DFT results

[HSE06 ΔSCF] (0001) GaN capped with Al2SiO5, Ga atom (bonded to 4 N at 1.94 to 1.95 Å; 6.1 Å into the GaN from the interface at the Ga face (0001) of GaN) in a stack (remark: atoms' shifts narrowly missed their lab check; one small model of the interface): Ga 2p CLS vs. mean BE inside GaN = 0.00 eV
[LAK ΔSCF on r²SCAN geometries] amorphous GaZnO_x (Ga/Zn = 5/1), nearest metal to an H on metal at an O vacancy holding two H (charge 0) (remark: not checked against measurements; a learned potential made the glass): ΔEB(Ga 2p) relative to the Ga average in the defect-free film (mean of 4 sites where the atom is Ga) = -0.07 eV, minimum Ga 2p core-level shift (CLS) across 4 Ga sites, referenced to the mean Ga binding energy in the defect-free film = -0.30 eV, Ga 2p core-level binding energy shift relative to the Ga average in the defect-free film (maximum over 4 sites where the atom is Ga) = 0.13 eV, site-to-site variation (1σ) in the Ga 2p core-level shift across the 4 sites where the atom in question is Ga = 0.22 eV
[r²SCAN ΔSCF] low-density non-crystalline InGaZnO4 (mass density 5.24 g/cm³), Ga atom (with a share of the trapped electrons; neighbours O at 1.84, 1.84 and 2.00 Å; nearest metal Ga at 2.42 Å; 3.32 Å from the defect) at interstitial H (charge -1; as a hydroxyl; nearest metals Zn at 2.5 Å, Ga at 2.7 Å, In at 2.9 Å, Ga at 3.3 Å and Ga at 3.6 Å) (remark: not checked against measurements; a learned potential made the glass; metals trap two of the electrons, and in HSE06 such forms are almost never as stable as charge +1; includes a lasting rearrangement of the glass; without the cell's charged background, about 0.2 eV higher per unit of positive charge): Ga 2p BE shift vs. mean Ga BE of the defect-free film = -0.25 eV
[LAK ΔSCF on r²SCAN geometries] amorphous-phase Ga2O3, Ga atom (with a share of the trapped electrons; neighbours O at 1.88, 1.91 and 1.95 Å; nearest metal Ga at 2.51 Å; 3.58 Å from the defect) at interstitial H (charge -1; as a hydroxyl; nearest metals Ga at 2.4 Å, Ga at 2.6 Å, Ga at 2.7 Å, Ga at 2.8 Å and Ga at 2.9 Å) (remark: not checked against measurements; a learned potential made the glass; metals trap two of the electrons, and in HSE06 such forms are almost never as stable as charge +1; includes a lasting rearrangement of the glass; without the cell's charged background, about 0.2 eV higher per unit of positive charge): Ga 2p BE shift vs. mean Ga BE of the defect-free film = -0.24 eV
[r²SCAN ΔSCF] In-Ga-Zn oxide (amorphous, 5:1:3 metal atomic ratio), Ga atom (neighbours O at 1.89, 1.91, 2.00 and 2.03 Å; H at 1.73 Å; nearest metal In at 3.08 Å; 1.73 Å from the defect) at an O vacancy holding two H (charge +2; as one H on metal and a hydroxyl; the missing O was bonded to 3 In and 1 Ga; nearest metals Ga at 1.8 Å, In at 2.3 Å, In at 2.3 Å, In at 2.3 Å and In at 3.5 Å) (remark: not checked against measurements; a learned potential made the glass; without the cell's charged background, about 0.2 eV higher per unit of positive charge): Ga 2p BE shift vs. mean Ga BE of the defect-free film = 0.40 eV
[HSE06 ΔSCF on r²SCAN geometries] In-Ga-Zn oxide (amorphous, 2:1:1 metal atomic ratio), Ga atom (neighbours O at 1.83, 1.84, 1.89, 2.02 and 2.25 Å; nearest metal Zn at 2.96 Å), defect-free, quenched sample 6 (remark: not checked against measurements; a learned potential made the glass): Ga 2p BE shift vs. mean Ga BE of the defect-free film = -0.27 eV
[r²SCAN ΔSCF] In-Ga-Zn oxide (amorphous, 4:2:3 metal atomic ratio), Ga atom (neighbours O at 1.82, 1.83, 1.84 and 1.89 Å; nearest metal Ga at 3.04 Å), defect-free, quenched sample 4 (remark: not checked against measurements; a learned potential made the glass): Ga 2p BE shift vs. mean Ga BE of the defect-free film = -0.11 eV
[r²SCAN ΔSCF on HSE06 geometries] pseudomorphic Al0.25Ga0.75N/GaN(0001), Ga atom (bonded to 4 N at 1.95 to 1.96 Å; 3.4 Å from the defect's centre; 4.2 Å into the Al0.25Ga0.75N from the interface at the Ga face (0001) of GaN) at interstitial H (charge +1; 5.4 Å into the Al0.25Ga0.75N from the interface at the Ga face (0001) of GaN) in a stack (remark: atoms' shifts narrowly missed their lab check; one small model of the interface; the alloy is an ordered stand-in): Ga 2p binding energy shift with respect to the same atom without the defect = 0.34 eV
[LAK ΔSCF on r²SCAN geometries] amorphous InGaO_x (In/Ga = 1/1), Ga atom (neighbours O at 1.81, 1.82 and 1.88 Å; H at 1.66 Å; nearest metal Ga at 3.01 Å; 1.66 Å from the defect) at an O vacancy holding two H (charge +2; as one H on metal and a hydroxyl; the missing O was bonded to 2 In and 1 Ga; nearest metals Ga at 1.9 Å, In at 2.3 Å, In at 2.3 Å, Ga at 3.6 Å and In at 3.7 Å) (remark: not checked against measurements; a learned potential made the glass; without the cell's charged background, about 0.2 eV higher per unit of positive charge): Ga 2p BE shift vs. mean Ga BE of the defect-free film = 0.21 eV
[HSE06 ΔSCF on r²SCAN geometries] In-Ga-Zn oxide (amorphous, 3:1:2 metal atomic ratio), Ga atom (neighbours O at 1.85, 1.89, 1.92, 2.06 and 2.30 Å; nearest metal Zn at 3.05 Å; 2.83 Å from the defect) at interstitial H (charge +1; as a hydroxyl; nearest metals Zn at 2.5 Å, In at 2.7 Å, Ga at 2.8 Å, Ga at 3.0 Å and In at 3.1 Å) (remark: not checked against measurements; a learned potential made the glass; the structure isn't a minimum in HSE06; without the cell's charged background, about 0.2 eV higher per unit of positive charge): Ga 2p BE shift vs. mean Ga BE of the defect-free film = 0.58 eV
[HSE06 ΔSCF on r²SCAN geometries] In-Ga-Zn oxide (amorphous, 1:1:4 metal atomic ratio), Ga atom (with a share of the trapped electrons; neighbours O at 1.88, 1.96 and 2.00 Å; nearest metal In at 2.77 Å; 4.32 Å from the defect) at an O vacancy holding one H (charge -1; as H on metal; the missing O was bonded to 1 In and 2 Zn; nearest metals Zn at 1.9 Å, Zn at 1.9 Å, In at 2.5 Å, Zn at 3.0 Å and Ga at 3.1 Å) (remark: not checked against measurements; a learned potential made the glass; metals trap two of the electrons, and in HSE06 such forms are almost never as stable as charge +1; includes a lasting rearrangement of the glass; without the cell's charged background, about 0.2 eV higher per unit of positive charge): Ga 2p BE shift vs. mean Ga BE of the defect-free film = 0.07 eV
[HSE06 ΔSCF on r²SCAN geometries] amorphous GaZnO_x (Ga/Zn = 1/1), Ga atom (with a share of the trapped electrons; neighbours O at 1.82, 1.88 and 1.91 Å; nearest metal Zn at 2.57 Å; 1.77 Å from the defect) at an O vacancy (charge 0; the missing O was bonded to 2 Ga and 2 Zn; nearest metals Zn at 1.7 Å, Ga at 1.8 Å, Ga at 1.8 Å, Zn at 2.6 Å and Zn at 3.1 Å) (remark: not checked against measurements; a learned potential made the glass): Ga 2p BE shift vs. mean Ga BE of the defect-free film = -0.48 eV
[HSE06 ΔSCF] amorphous Al2O3 on amorphous InGaZnO4, Ga atom (bonded to 3 O at 1.76 to 1.91 Å and 1 N at 2.05 Å; bonded to the added N; 4.1 Å into the amorphous InGaZnO4 from the interface) at an O vacancy with added N (charge +3; spin moment 2 μB; 2.7 Å into the amorphous InGaZnO4 from the interface) in a stack (remark: atoms' shifts narrowly missed their lab check; one small model of the interface; the mean of any spin-split line; includes a wider rearrangement of the stack; atoms move off their sites): Ga 2p BE shift (reference: mean peak position inside the amorphous InGaZnO4, defect absent) = 0.85 eV
[r²SCAN ΔSCF] zinc-blende GaP (F-43m), O on P's site, charge +1, atom: Ga with 1 O at 2.02 Å and 3 P at 2.36 to 2.40 Å, 2.0 Å from the defect (remark: such values missed their lab check, which had only other elements): Ga 2p XPS chemical shift relative to the defect-free host = 0.68 eV, initial-state contribution to the Ga 2p core-level shift relative to the perfect crystal = 0.48 eV, final-state contribution to the Ga 2p core-level shift relative to the perfect crystal = 0.20 eV
[PBEsol ΔSCF on r²SCAN geometries] GaN, S-vacancy pair (SN–VN), charge 0, atom: Ga with 2 N at 1.96 to 1.97 Å, 1 S at 2.40 Å and 1 Ga at 2.47 Å, 1.7 Å from the defect (remark: such values missed their lab check, which had only other elements): Ga 2p XPS chemical shift relative to the defect-free host = -0.21 eV
[r²SCAN ΔSCF] In-Ga-Zn oxide (amorphous, 1:2:1 metal atomic ratio), Ga atom (neighbours O at 1.85, 1.86, 1.88 and 2.28 Å; H at 1.66 Å; nearest metal Ga at 2.87 Å; 1.66 Å from the defect) at an O vacancy holding two H (charge 0; as two H on metals; the missing O was bonded to 1 In, 2 Ga and 1 Zn; nearest metals Zn at 1.9 Å, Ga at 2.0 Å, In at 2.2 Å, Ga at 3.0 Å and Ga at 3.2 Å) (remark: not checked against measurements; a learned potential made the glass; includes a lasting rearrangement of the glass): Ga 2p BE shift vs. mean Ga BE of the defect-free film = -0.23 eV
[r²SCAN ΔSCF] rutile GeO2, Ga-vacancy pair (GaGe–VO), charge +1, atom: Ga with 5 O at 1.83 to 1.93 Å, part of the defect (remark: such values missed their lab check, which had only other elements): Ga 2p BE shift referenced to the gallium-on-germanium defect with charge -1 = 1.22 eV, Ga 2p initial-state CLS vs. Ga_Ge (q = -1) = 1.31 eV, Ga 2p XPS shift due to final-state effects (referenced to gallium substituting for germanium in the -1 charge state) = -0.09 eV